{"compound": "AuSb2As", "space_group": "#25", "method": "r²SCAN", "absorptive part of the interband relative permittivity at 0.5 eV": 51, "absorptive part of the interband relative permittivity at 0.75 eV": 87, "absorptive part of the interband relative permittivity at 1 eV": 74, "absorptive part of the interband relative permittivity at 1.25 eV": 40, "absorptive part of the interband relative permittivity at 1.5 eV": 40, "absorptive part of the interband relative permittivity at 2 eV": 37}
{"compound": "pyrargyrite silver thioantimonite", "method": "r2SCAN+rVV10", "average net Bader charge per Ag atom [e]": 0.39, "average net Bader charge per Sb atom [e]": 1.14, "average net Bader charge per S atom [e]": -0.77}
{"compound": "SnScSr2O6", "space_group": "#225", "method": "r²SCAN", "Sc 3d PDOS per atom integrated over occupied states": 1.3, "centre of gravity of the occupied Sc 3d states with respect to the Fermi energy [eV]": -2.38, "Sn 5s PDOS per atom integrated over occupied states": 0.6, "centre of gravity of the occupied Sn 5s states with respect to the Fermi energy [eV]": -5.88, "Sn 5p PDOS per atom integrated over occupied states": 0.9, "centre of gravity of the occupied Sn 5p states with respect to the Fermi energy [eV]": -3.48}
{"compound": "Ca2LuReO6", "space_group": "P21/c", "method": "r²SCAN", "average net Bader charge per Ca atom [e]": 1.60, "average net Bader charge per Lu atom [e]": 2.17, "average net Bader charge per Re atom [e]": 2.56, "average net Bader charge per O atom [e]": -1.32}
{"compound": "Fr2U3S8", "space_group": "C2/m", "method": "r2SCAN+rVV10", "net magnetization [Bohr magnetons per atom]": 0.0}
{"compound": "CuYCaSeS2", "space_group": "#63", "method": "r2SCAN shifted to the HSE06 gap", "calculated excess of the optical onset over the energy gap [eV]": 0.63, "direct absorption edge (α = 10 μm⁻¹) [eV]": 3.79, "optical absorption coefficient for vertical transitions at a wavelength of 589 nm [per μm]": 0.00, "ideal solar cell efficiency η (thickness L = 0.5 μm, direct absorption) [%]": 8.6}
{"compound": "K3Mn2GeCl9", "space_group": "P-3m1", "method": "r2SCAN+U+rVV10", "calculated energy gap [eV]": 3.2}
{"compound": "Pt2Ti", "space_group": "#63", "method": "r²SCAN", "absorptive part of the interband relative permittivity at 3 eV": 33, "absorptive part of the interband relative permittivity at 5 eV": 10}
{"compound": "Cr2FeZnN", "space_group": "P4/mmm", "method": "r²SCAN", "absorptive part of the interband relative permittivity at 3 eV": 16, "absorptive part of the interband relative permittivity at 5 eV": 7.7}
{"compound": "YbNa3Br6", "space_group": "#5", "method": "r2SCAN+rVV10", "energy above the convex hull [meV atom⁻¹]": 7, "E_coh [eV/atom]": 3.27, "mass density [g cm⁻³]": 4.05, "E_form (SOC) [eV/atom]": -1.824}
{"compound": "InLa5", "space_group": "#65", "method": "r²SCAN", "elastic modulus c44 [GPa]": 21.7, "elastic modulus c55 [GPa]": 29.4, "elastic modulus c66 [GPa]": 15.2}
{"compound": "AlCo6Y12", "space_group": "#204", "method": "r²SCAN", "density of electronic states at εF [per eV per atom]": 0.74}
{"compound": "Ag4ScY5", "space_group": "#123", "method": "r²SCAN", "volume per atom [Å^3/atom]": 25}
{"compound": "Zn3CaO4", "space_group": "#8", "method": "r²SCAN", "E(VB) − E(VB−1) [eV]": 0.00}
{"compound": "YPtAl3", "space_group": "I4mm", "method": "r²SCAN", "product of resistivity and electron mean free path along the least favourable axis [×10⁻¹⁶ Ω m²]": 13.4}
{"compound": "Pt4NiFe3", "space_group": "#51", "method": "r²SCAN", "avg. Bader vol. (Fe) [Å³]": 9.9, "avg. Bader vol. (Ni) [Å³]": 10.4, "avg. Bader vol. (Pt) [Å³]": 17.4}
{"compound": "Ga5RhSc6", "space_group": "#65", "method": "r²SCAN", "reflectance at 450 nm [%]": 50, "reflectance at 550 nm [%]": 54, "reflectance at 633 nm [%]": 54, "reflectance at 650 nm [%]": 54}
{"compound": "Pt5Sc6Ge", "space_group": "#10", "method": "r²SCAN", "remark": "metallic, and in good metals electrons carry most of the heat", "bulk modulus divided by modulus of rigidity": 4.03, "longitudinal elastic wave velocity (vl) [km/s]": 4.19, "S-wave velocity VS [km/s]": 1.81, "average sound velocity [km/s]": 2.05, "Debye temperature TD [K]": 233, "κL,min [W/(m K)]": 0.64}
{"compound": "GaNbCo2", "space_group": "#194", "method": "r²SCAN", "calculated energy gap [eV]": 0.0}
{"compound": "PaPbLi2Br8", "space_group": "#2", "method": "r2SCAN+rVV10", "magnetization [T]": 0.030}
{"compound": "IrPd3Ga4", "space_group": "R3", "method": "r²SCAN", "electric field gradient Vzz at Pd [×10²¹ V/m²]": 3.82, "Pd-site field-gradient asymmetry parameter": 0.35, "magnitude of e²qQ/h at the Pd site [MHz]": 61.0, "highest pure quadrupole resonance frequency of palladium [MHz]": 17.9}
{"compound": "CsNa2Gd2BO11P2", "space_group": "#63", "method": "r²SCAN", "avg. Bader vol. (Cs) [Å³]": 38.7, "avg. Bader vol. (Na) [Å³]": 8.6, "avg. Bader vol. (Gd) [Å³]": 14.5, "avg. Bader vol. (B) [Å³]": 1.6, "avg. Bader vol. (P) [Å³]": 2.8, "avg. Bader vol. (O) [Å³]": 17.3}
{"compound": "Zn2Ir2CaB", "space_group": "#123", "method": "r²SCAN", "λ_dip (reflectance) [nm]": 520, "minimum reflectance of the dip [%]": 36}
{"compound": "ZnRh2Zr", "space_group": "#225", "method": "r²SCAN", "reflectance at 450 nm [%]": 49, "reflectance at 550 nm [%]": 33, "reflectance at 633 nm [%]": 54, "reflectance at 650 nm [%]": 57}